Computed values

According to r²SCAN, Nb(W) in B2 WMo (1 in 16) has a density of states within about 0.4 eV of the Fermi energy of 0.491 states/eV per atom.
At the r2SCAN+SOC level, neutral Zn(In) in Y2Zn2In [No. 127] (30-atom cell) shows a density of states within about 0.4 eV of the Fermi energy of 0.696 states/eV per atom.
At the r2SCAN+SOC level, Pb(Al) (9-fold site) in La3Cu2Al3 [No. 11] (1 in 12) shows a density of states within about 0.4 eV of the Fermi energy of 0.687 states/eV per atom.
According to LDA, Se substituting for B in AlB2-type ScB2 [P6/mmm] (1 in 16) has a density of states within about 0.4 eV of the Fermi energy of 0.267 states/eV per atom.
According to revTPSS, ZrSc3N4 [No. 221] has a density of states within about 0.4 eV of the Fermi energy of 0.147 states/eV per atom.
At the GGA-PBEsol level, Ir12Co2Ru [I4/m] shows a density of states within about 0.4 eV of the Fermi energy of 1.048 states/eV per atom, a spin polarization around the Fermi energy of -2.18 %, a maximum atom-resolved spin moment of 1.000 μ_B and a mixing enthalpy with respect to I4/m Ir4Co and I4/m Ir4Ru of 4.010 meV/atom.
According to GGA-PBEsol, TaFeB [P31m] has a density of states within about 0.4 eV of the Fermi energy of 0.603 states/eV per atom, a spin polarization around the Fermi energy of 1.31 % and a maximum atom-resolved spin moment of 0.062 μ_B.
According to r²SCAN, Ca(Y) in YHfCo4 [No. 216] (1 in 4) has a density of states within about 0.4 eV of the Fermi energy of 0.802 states/eV per atom, a spin polarization around the Fermi energy of -39.84 % and a maximum atom-resolved spin moment of 1.326 μ_B.
At the SOGGA level, ZrRu6P4 [P-6m2] shows a density of states within about 0.4 eV of the Fermi energy of 0.390 states/eV per atom.
At the HSE level, neutral V(In) (site 2 of 3) in In4Bi3 [No. 148] (28-atom cell) shows a density of states within about 0.4 eV of the Fermi energy of 0.349 states/eV per atom.
According to SOGGA, neutral Li(i) in TaSi3C4 [No. 38] (32-atom cell) has a density of states within about 0.4 eV of the Fermi energy of 0.282 states/eV per atom.
According to HISS, NbMo3S2Se6 [No. 187] has a density of states within about 0.4 eV of the Fermi energy of 0.147 states/eV per atom.